Computed values

gas-phase S(NH2)2 fragmentation yielding H2NS and NH2
functional: PBE0-D3(BJ)//ωB97X-D3(BJ)
remark: not checked against measurements
dissociation energy at 0 K: 2.48 eV

amorphous SiO2 film surface with an areal OH density of 4.1/nm², CF3C2H4SH adsorbed, at a gas pressure of 10 Pa, in a 1.45 nm² simulation cell
functional: transition-state theory on ωB97M-V//r2SCAN+rVV10
remark: not checked against measurements; one patch of a glass that a learned potential made; the slab has a lower form
log10 θ_eq of the intact molecule at 250 °C, neglecting reactions: -6.1